Al2 Hf1 V1 (P4/mmm), neutral interstitial C atom (C_i), simulation box of 32 atoms by SG4 → density of electronic states g(E) within roughly 0.4 eV on either side of the Fermi level 0.739 states/eV per atom
Pd8Zn2As (Immm), (001) surface, 6.6 Å film by HSE06 hybrid DFT → calculated band-gap energy 0.00 eV
As6 Co6 Mn1 Ti2 (R-3) by r2SCAN meta-GGA → mass density 7.199 g/cm^3, mean nearest-neighbour (NN) spacing 2.339 Å, a-axis length 6.581 Å, lattice parameter c 17.59 Å, average distance d_avg from Ti to the 6 nearest atoms 2.608 Å, average distance d_avg from Mn to the 6 nearest atoms 2.818 Å
Al1 Mg1 N1 Y2 (P4/mmm), O dopant on a N site (O_N), 1/8 substitution by DFT-LDA (remark: doubtful: it includes the strain energy of another functional's geometry) → substitutional energy -2.68 eV